Calculated properties

ZrSn₂N₄ [R3m]; DFT-r2SCAN; calculated band gap 1.4 eV
Mg4CuGa [I422]; DFT-PBEsol; resistivity at 300 K 9 μΩ cm